First-principles data

We ran hybrid DFT (HSE06) on rhombohedral BrGeLaMg (R3̄m) and found that its computed layer band gap is 1.38 eV.
We ran hybrid DFT (HSE06) on Co2ClF3 (C2/m) and found that its computed layer band gap is 4.77 eV.
When monoclinic titanium trichloride (C2/c) is calculated with hybrid DFT (HSE06), the computed layer band gap is 2.70 eV.
We ran hybrid DFT (HSE06) on monoclinic As₂PSb (Pm) and found that its computed layer band gap is 1.34 eV.